Simulation summary

r2SCAN molecular dynamics gives the recoil ejection of O from the surface of reconstructed bare β-Ga$_{2}$O$_{3}$(010) (9.368 eV recoil of the topmost O atom (2 O-Ga bonds to the surface) at 50° to the outward normal, random open azimuth, 1.37 nm² supercell, 0 K, one trajectory) a maximum force opposing ejection of the O atom of 2.04 eV/Å, a vertical distance risen by O at the point of strongest force of 1.20 Å, an emission angle with respect to the normal at the moment the oxygen escapes the surface of 68 °, a kinetic energy of O parallel to the surface at the moment of escape of 1.71 eV, a substrate kinetic energy as the oxygen atom escapes from the surface of 0.69 eV and a max. displacement in the slab as the O gets clear of 0.58 Å.
r2SCAN molecular dynamics gives the recoil ejection of O from the surface of Ir(111), with a quarter layer of O in fcc hollows (2×2) (4.96 eV primary knock-on atom O in the topmost position, 3 O–Ir bonds to the slab, directed along the normal toward vacuum, 1.02 nm² cell, 0 K, one simulation) a maximum force opposing ejection of the O atom of 4.43 eV/Å, a vertical distance risen by O at the point of strongest force of 0.62 Å, an emission angle with respect to the normal at the moment the oxygen escapes the surface of 5 °, a kinetic energy of O parallel to the surface at the moment of escape of 0.00 eV, a substrate kinetic energy as the oxygen atom escapes from the surface of 0.18 eV and a max. displacement in the slab as the O gets clear of 0.10 Å.
r2SCAN molecular dynamics gives the recoil ejection of O from the surface of uncovered RuO$_{2}$(110) substrate (6.021 eV primary knock-on atom O in the topmost position, 2 O–Ru bonds to the slab, directed along the normal toward vacuum, 1.18 nm² cell, 0 K, one simulation) a maximum force opposing ejection of the O atom of 4.45 eV/Å, a vertical distance risen by O at the point of strongest force of 0.62 Å, an emission angle with respect to the normal at the moment the oxygen escapes the surface of 0 °, a kinetic energy of O parallel to the surface at the moment of escape of 0.00 eV, a substrate kinetic energy as the oxygen atom escapes from the surface of 0.10 eV and a max. displacement in the slab as the O gets clear of 0.12 Å.